Calculated properties

According to r2SCAN+rVV10, AuCaSr2N (space group #123) has a mean atomic volume of 25.3 Å^3/atom.